Computed values

La3OSn (Imm2, No. 44) / r2SCAN+rVV10 / electron occupation of the 5p subshell per tin atom: 2.9 / barycentre of the filled part of the Sn 5p band referenced to the Fermi energy: -1.75 eV / electron occupation of the 2p subshell per oxygen atom: 4.7 / barycentre of the filled part of the O 2p band referenced to the Fermi energy: -5.17 eV
GaGeYb (P63/mmc, No. 194) / r2SCAN / density of states at the Fermi level with spin-orbit coupling: 1.04 per eV per atom
Ag3FS (P21/c, No. 14) / r2SCAN / average volume per atom: 17.3 Å^3/atom
SrRu2Ge2 (Fddd) / r2SCAN / optical absorption per unit volume of a small spherical particle in water between 400 and 700 nm: 16 μm²/μm³ / optical absorption per unit volume of a small spherical particle in water between 700 and 1350 nm: 6.9 μm²/μm³